{"formula": "SiHCl(OH)2 + H2O → SiH(OH)3 + HCl (gas-phase protonolysis)", "xc": "ωB97X-D3(BJ)", "Si–Cl bond distance (reacting bond, first reactant) [Å]": 2.06, "Mayer bond order of the reacting Si-Cl bond in the first reactant": 1.13, "Hirshfeld charge q_Si in reactant 1 [e]": 0.47, "r(H-O) for the reacting bond of reactant 2 [Å]": 0.96, "H-O Mayer BO (reacting bond, reactant 2)": 1.00}